{"compound": "Cd3STe3Zn", "space_group": "R3m, rhombohedral", "method": "r2SCAN", "electron effective mass [m_e]": 0.11}
{"compound": "MoO2Cl2", "space_group": "Cc", "system": "sheet, 1 layer", "method": "r²SCAN+rVV10", "electron effective mass [m_e]": 0.99}
{"compound": "Br4I2K2Ti", "space_group": "C2/m, monoclinic", "method": "HSE06", "remark": "doubtful", "electron effective mass [m_e]": 2.16}
{"compound": "AsCuKRb", "space_group": "Ama2, orthorhombic", "method": "LDA", "electron effective mass [m_e]": 0.26}
{"compound": "C3N4Si", "space_group": "Pm, monoclinic", "method": "r2SCAN", "remark": "doubtful", "electron effective mass [m_e]": 0.72}
{"compound": "Bi2SSe2", "space_group": "R3m", "method": "r²SCAN+D3(BJ)", "electron effective mass [m_e]": 0.19}
{"compound": "Mg3O8Sn5", "space_group": "Cmm2, orthorhombic", "method": "r²SCAN+D3(BJ)", "electron effective mass [m_e]": 0.54}
{"compound": "copper germanium selenide (Cu2GeSe3)", "space_group": "Cmc21, orthorhombic", "method": "AK13", "electron effective mass [m_e]": 0.11}